Calculated properties

NH₂/NH-terminated amorphous Si₃N₄ (4.3 NH₂/nm², 4.3 NH/nm²), reaction [C5H7O2]* + Mo(NtBu)2(NMe2)2 → NMe2* + [C5H7O2]Mo(NtBu)2(NMe2) (Mo(NtBu)2(NMe2)2 = bis(tert-butylimido)bis(dimethylamido)molybdenum) at a full inhibitor layer of acetylacetone (enol) (bound by Hacac + NH2* → C5H7O2* + NH3; 3.4 per nm²), 1.16 nm² slab cell, gas phase at 10 Pa | transition-state theory on HSE06-D3(BJ)//r²SCAN+rVV10 (remark: not checked against measurements; crowded by its periodic images; from a constrained structure, not a true saddle; its edge-sharing tetrahedra may be unusually reactive; one patch of a glass that a learned potential made; the final products' energy is unknown; the slab has a lower form; with estimated vibrations) | log10 of the site-normalised net rate (s⁻¹) at 150 °C, parallel reactions not considered: -66.0 | log10 of the site-normalised net rate (s⁻¹) at 250 °C, parallel reactions not considered: -54.4 | log10 of the site-normalised net rate (s⁻¹) at 350 °C, parallel reactions not considered: -46.4